Simulation summary

formula & symmetry & functional & result \\
\hline
ClF$_2$N$_3$Sr$_6$ & P$\bar{3}$m1 & r2SCAN & energy offset between the first and second valence bands 0.00 eV \\
C$_{10}$H$_{12}$O$_4$ & P2$_1$ & r2SCAN+rVV10 & energy offset between the first and second valence bands 0.00 eV \\
GaIn$_2$Na$_3$O$_6$ & C2/m & r2SCAN & E_above_hull 24 meV per atom; cohesive energy 4.24 eV atom⁻¹; crystallographic density D$_x$ 5.51 g cm⁻³ \\
Zr2V2C3 & C2/m & r2SCAN & average volume of zirconium atoms by Bader partitioning 13.3 Å³; average volume of vanadium atoms by Bader partitioning 10.5 Å³; average volume of carbon atoms by Bader partitioning 13.2 Å³ \\
CsK2Mn3(P2O7)2Cl & P2/c & HSE06 & maximum absolute site-projected moment within Mn spheres 4.27 μB \\
Ba2LaCr2TaO8 & P4/mmm & r2SCAN+U & shear elastic modulus 93.2 GPa; Young modulus 228 GPa; lateral contraction ratio ν 0.22; crystallographic density D$_x$ 7.17 g cm⁻³; bulk modulus B 131 GPa; universal anisotropy index A^U 0.43 \\
AsCMnNaO$_7$ & P2$_1$ & r2SCAN+U & magnitude of e²qQ/h at the Mn site 3.34 MHz; max. NQR freq. (Mn) 0.914 MHz; carbon electric field gradient (V$_{zz}$) 2.56 ×10²¹ V/m²; η of the EFG at C 0.72; arsenic electric field gradient (V$_{zz}$) 1.71 ×10²¹ V/m²; η of the EFG at As 0.46 \\
Ag3Ni3PtO8 & C2/m & r2SCAN+U & enthalpy of formation -0.74 eV atom⁻¹ \\